First-principles data

At the r2SCAN+SOC level, Zr2GaB (R-3m, No. 166) (ε_biax = -0.5% in the (11-20) plane) shows a density of states within about 0.2 eV of the Fermi level of 0.422 states/eV per atom, a mean Fermi velocity of 5.128 10⁵ m/s, an energy relative to the unstrained cell of 0.627 meV/atom and a mean in-plane stress, positive in tension of -1.104 GPa. At the WC level, TiZr3Co4 (Pmmm, No. 47) shows a density of states within about 0.2 eV of the Fermi level of 1.088 states/eV per atom.